DFT results

r2SCAN+rVV10 gives Rb2PtSb2 (space group Cmcm, orthorhombic) a ⟨V_Bader⟩(Rb) of 30.2 Å^3, a ⟨V_Bader⟩(Pt) of 27.6 Å^3 and a ⟨V_Bader⟩(Sb) of 43.3 Å^3.

r2SCAN+U predicts that NaUO2Br2 (space group Amm2) has a ⟨V_Bader⟩(Na) of 10.8 Å^3, a ⟨V_Bader⟩(U) of 17.0 Å^3, a ⟨V_Bader⟩(O) of 17.6 Å^3 and a ⟨V_Bader⟩(Br) of 42.4 Å^3.

r2SCAN+rVV10 gives FeNbSe3 (space group P21/m, monoclinic) a ⟨V_Bader⟩(Fe) of 12.2 Å^3, a ⟨V_Bader⟩(Nb) of 13.4 Å^3 and a ⟨V_Bader⟩(Se) of 28.1 Å^3.

r²SCAN gives Ti2VMo5 (space group I4/mmm, tetragonal) a ⟨V_Bader⟩(Ti) of 10.0 Å^3, a ⟨V_Bader⟩(V) of 11.4 Å^3 and a ⟨V_Bader⟩(Mo) of 18.1 Å^3.

r²SCAN gives Ca3AlN3 (space group Cmce, orthorhombic) a ⟨V_Bader⟩(Ca) of 12.6 Å^3, a ⟨V_Bader⟩(Al) of 3.9 Å^3 and a ⟨V_Bader⟩(N) of 19.3 Å^3.

r²SCAN gives SrAu2Ge (space group Cmcm, orthorhombic) a ⟨V_Bader⟩(Sr) of 18.1 Å^3, a ⟨V_Bader⟩(Au) of 25.7 Å^3 and a ⟨V_Bader⟩(Ge) of 18.4 Å^3.

r²SCAN gives Sc3Pt2Zn9 (space group Immm, orthorhombic) a ⟨V_Bader⟩(Sc) of 12.0 Å^3, a ⟨V_Bader⟩(Pt) of 23.2 Å^3 and a ⟨V_Bader⟩(Zn) of 15.8 Å^3.

r2SCAN+rVV10 gives CaPdBi2 (space group Cmcm, orthorhombic) a ⟨V_Bader⟩(Ca) of 15.1 Å^3, a ⟨V_Bader⟩(Pd) of 23.1 Å^3 and a ⟨V_Bader⟩(Bi) of 32.2 Å^3.

r²SCAN gives Zr5Ru6Ga (space group Immm, orthorhombic) a ⟨V_Bader⟩(Zr) of 12.7 Å^3, a ⟨V_Bader⟩(Ru) of 20.5 Å^3 and a ⟨V_Bader⟩(Ga) of 14.1 Å^3.

r²SCAN predicts that Ba8Pt5 (space group Amm2, orthorhombic) has a ⟨V_Bader⟩(Ba) of 30.9 Å^3 and a ⟨V_Bader⟩(Pt) of 41.7 Å^3.

r²SCAN gives Ti5NbCo6 (space group Immm, orthorhombic) a ⟨V_Bader⟩(Ti) of 9.9 Å^3, a ⟨V_Bader⟩(Nb) of 14.8 Å^3 and a ⟨V_Bader⟩(Co) of 16.4 Å^3.

r²SCAN predicts that CoPt (space group I41/amd, tetragonal) has a ⟨V_Bader⟩(Co) of 10.1 Å^3 and a ⟨V_Bader⟩(Pt) of 16.6 Å^3.

r²SCAN predicts that LaBiO3 (space group R3c, rhombohedral) has a ⟨V_Bader⟩(La) of 19.8 Å^3, a ⟨V_Bader⟩(Bi) of 20.3 Å^3 and a ⟨V_Bader⟩(O) of 15.2 Å^3.

r2SCAN+rVV10 gives Rb4PbGe3Br12 (space group Im-3m, cubic) a ⟨V_Bader⟩(Rb) of 32.9 Å^3, a ⟨V_Bader⟩(Pb) of 22.7 Å^3, a ⟨V_Bader⟩(Ge) of 16.7 Å^3 and a ⟨V_Bader⟩(Br) of 40.2 Å^3.

r²SCAN gives Th2OsZn (space group P21/m, monoclinic) a ⟨V_Bader⟩(Th) of 24.6 Å^3, a ⟨V_Bader⟩(Os) of 27.9 Å^3 and a ⟨V_Bader⟩(Zn) of 20.7 Å^3.

r²SCAN gives CaYPt2Ga2 (space group P-3m1, trigonal) a ⟨V_Bader⟩(Ca) of 13.8 Å^3, a ⟨V_Bader⟩(Y) of 14.4 Å^3, a ⟨V_Bader⟩(Pt) of 29.4 Å^3 and a ⟨V_Bader⟩(Ga) of 18.3 Å^3.

r2SCAN+rVV10 gives K3YPu2Te6 (space group C2/m, monoclinic) a ⟨V_Bader⟩(K) of 22.3 Å^3, a ⟨V_Bader⟩(Y) of 16.7 Å^3, a ⟨V_Bader⟩(Pu) of 23.5 Å^3 and a ⟨V_Bader⟩(Te) of 50.3 Å^3.

r²SCAN predicts that Sm-type Ho has a ⟨V_Bader⟩(Ho) of 31.3 Å^3.

r²SCAN gives MgCdCr4Se8 (space group F-43m) a ⟨V_Bader⟩(Mg) of 7.0 Å^3, a ⟨V_Bader⟩(Cd) of 21.6 Å^3, a ⟨V_Bader⟩(Cr) of 10.9 Å^3 and a ⟨V_Bader⟩(Se) of 29.9 Å^3.

r²SCAN gives Zr2Rh2Ga (space group Immm, orthorhombic) a ⟨V_Bader⟩(Zr) of 14.6 Å^3, a ⟨V_Bader⟩(Rh) of 21.6 Å^3 and a ⟨V_Bader⟩(Ga) of 16.1 Å^3.

r²SCAN gives NiRh2Ir (space group I4/mmm) a ⟨V_Bader⟩(Ni) of 9.9 Å^3, a ⟨V_Bader⟩(Rh) of 13.5 Å^3 and a ⟨V_Bader⟩(Ir) of 15.6 Å^3.

r2SCAN+rVV10 gives Rb4LiI5 (space group R-3m, rhombohedral) a ⟨V_Bader⟩(Rb) of 30.1 Å^3, a ⟨V_Bader⟩(Li) of 5.1 Å^3 and a ⟨V_Bader⟩(I) of 61.8 Å^3.

r²SCAN predicts that inverse Heusler Fe2RhGe has a ⟨V_Bader⟩(Fe) of 10.8 Å^3, a ⟨V_Bader⟩(Rh) of 15.9 Å^3 and a ⟨V_Bader⟩(Ge) of 13.3 Å^3.

r²SCAN predicts that Rh2SiSb (space group Pmn21) has a ⟨V_Bader⟩(Rh) of 17.1 Å^3, a ⟨V_Bader⟩(Si) of 12.6 Å^3 and a ⟨V_Bader⟩(Sb) of 18.1 Å^3.

r2SCAN+rVV10 gives C12H24AgI3S6 (space group C2/m, monoclinic) a ⟨V_Bader⟩(Ag) of 20.3 Å^3, a ⟨V_Bader⟩(C) of 8.8 Å^3, a ⟨V_Bader⟩(H) of 6.3 Å^3, a ⟨V_Bader⟩(S) of 22.1 Å^3 and a ⟨V_Bader⟩(I) of 47.8 Å^3.

r2SCAN+rVV10 predicts that Na3MnSn3Se8 (space group R-3m, rhombohedral) has a ⟨V_Bader⟩(Na) of 9.7 Å^3, a ⟨V_Bader⟩(Mn) of 12.1 Å^3, a ⟨V_Bader⟩(Sn) of 17.7 Å^3 and a ⟨V_Bader⟩(Se) of 34.6 Å^3.

r²SCAN gives Sc2Ni3IrSi4 (space group P-4m2, tetragonal) a ⟨V_Bader⟩(Sc) of 10.8 Å^3, a ⟨V_Bader⟩(Ni) of 14.6 Å^3, a ⟨V_Bader⟩(Ir) of 22.8 Å^3 and a ⟨V_Bader⟩(Si) of 13.0 Å^3.

r2SCAN+rVV10 gives AlSiSe3 (space group P-31m, trigonal) a ⟨V_Bader⟩(Al) of 6.0 Å^3, a ⟨V_Bader⟩(Si) of 10.4 Å^3 and a ⟨V_Bader⟩(Se) of 32.5 Å^3.

r2SCAN+U gives Cs3Cu2F7 (space group I4/mmm, tetragonal) a ⟨V_Bader⟩(Cs) of 31.4 Å^3, a ⟨V_Bader⟩(Cu) of 9.1 Å^3 and a ⟨V_Bader⟩(F) of 13.5 Å^3.

r2SCAN+rVV10 gives C6H5BrN2 (space group P21/c, monoclinic) a ⟨V_Bader⟩(C) of 10.3 Å^3, a ⟨V_Bader⟩(H) of 5.0 Å^3, a ⟨V_Bader⟩(N) of 18.5 Å^3 and a ⟨V_Bader⟩(Br) of 40.8 Å^3.

r²SCAN predicts that EuMgCdTl (space group F-43m, cubic) has a ⟨V_Bader⟩(Eu) of 21.0 Å^3, a ⟨V_Bader⟩(Mg) of 9.5 Å^3, a ⟨V_Bader⟩(Cd) of 33.5 Å^3 and a ⟨V_Bader⟩(Tl) of 38.7 Å^3.

r²SCAN gives Ca3MgPd3 (space group Cmcm, orthorhombic) a ⟨V_Bader⟩(Ca) of 15.2 Å^3, a ⟨V_Bader⟩(Mg) of 9.9 Å^3 and a ⟨V_Bader⟩(Pd) of 35.1 Å^3.